DFT results

aluminum antimonide (No. 216), -3.6% biaxial strain in the (001) plane by r²SCAN (remark: doubtful: two programs disagree under PBEsol) => lattice thermal conductivity parallel to c (300 K) 58.21 W m⁻¹ K⁻¹; vs measured: unstrained AlSb (zincblende, F-43m): thermal conductivity 0.56 W/(cm K) (300 K)
α-tin (No. 227), +0.8% uniaxial strain along [001] by r²SCAN => volumetric mass density 5.550 g/cm³, mean nearest-neighbour (NN) spacing 2.847 angstrom, min. Sn–1NN distance 2.847 angstrom, maximum first-shell bond length around tin 2.847 angstrom, mean lateral strain ε_lat -0.261 %; vs measured: unstrained Sn (gray, Fd-3m): density 5.76 g/cm³
tantalum vanadium sulfide TaVS5 (No. 2) by GGA-PBEsol (remark: without LO-TO splitting) => highest phonon wavenumber at q = 0 (without LO–TO splitting) 443 cm^-1
strontium indium iodide SrIn2I4 (No. 12), -2.4% biaxial strain in the (010) plane by r2SCAN+rVV10 => maximum first-shell bond length around iodine 3.607 angstrom, lattice strain perpendicular to the (010) planes 2.146 %
Mg4SSe2Te (No. 115) by LDA (remark: doubtful) => direction-averaged hole mass mh (harmonic mean) 0.652 mₑ
strontium calcium selenide SrCa2Se3 (No. 164) by GGA-PBEsol => bulk modulus B0 50 GPa
AuLaS2O (No. 4) by PBEsol0 => computed electronic band gap 2.81 eV
indium telluride In3Te4 (No. 166), +0.5% biaxial strain in the (0001) plane by HISS => DOS near EF (about ±0.2 eV) 0.192 states/eV per atom
MoZrGe2Sb2 (No. 99) by r²SCAN => computed electronic band gap 0.00 eV
ZrRuPdGa intermetallic (No. 119) by PBEsol+SOC => DOS near EF (about ±0.2 eV) 0.309 states/eV per atom, average Fermi velocity 6.119 10⁵ m/s
GeBiTe2Se (No. 5) by BEEF-vdW => computed direct band gap 0.507 eV
In3B2P2Sb3 (No. 160) by HSE => volume per atom 24.5 Å3/atom
cadmium mercury sulfide CdHg3S4 (No. 215), on the lattice of MgHg3S4 by r²SCAN (remark: without LO-TO splitting) => highest phonon wavenumber at q = 0 (without LO–TO splitting) 290 cm^-1
lanthanum gold germanide LaAuGe (No. 187) by LDA => DOS near EF (about ±0.2 eV) 0.698 states/eV per atom, average Fermi velocity 2.967 10⁵ m/s
NbPtNi4 (F-43m) by r2SCAN-L => E_form -0.35 eV atom⁻¹
B3 beryllium sulphide, +3% biaxial strain in the (001) plane, other dimensions held by PET-OMat-S (machine-learned potential) => lowest ω_opt(Γ) (< 0 if imaginary) 508.3 cm^-1
yttrium gallium nitride Y4GaN5 (No. 71) by SevenNet-0 (machine-learned potential) => lowest ω_opt(Γ) (< 0 if imaginary) -190.9 cm^-1
Pb2HfZrO6 (P1), at 1.5 GPa by HSE => computed direct band gap 4.155 eV
CaScCu2Al2 intermetallic (No. 164) by r²SCAN => ρλ figure of merit for c-axis transport 20.80 10⁻¹⁶ Ω m²
GaIn3P2As2 (No. 156) by vdW-DF => E_form -0.26 eV atom⁻¹
AlGaB3N5 (No. 160), +1.5% biaxial strain in the (0001) plane by HSEsol => computed direct band gap 5.102 eV, energy relative to the unstrained structure 7.113 meV/atom, ⟨σ∥⟩ (tension positive) 9.605 GPa
half-Heusler BiCoHf (No. 216) by PBEsol+DMFT => max. long-lived d moment (PM state) 0.022 Bohr magnetons, largest equal-time local magnetic moment of any d shell 1.341 Bohr magnetons
yttrium sesquiselenide (No. 15), on the lattice of Sc2Se3 by r²SCAN => computed direct band gap 1.196 eV
tantalum oxide Ta6O (No. 12) by MACE-MPA-0 (machine-learned potential) => lowest ω_opt(Γ) (< 0 if imaginary) 88.64 cm^-1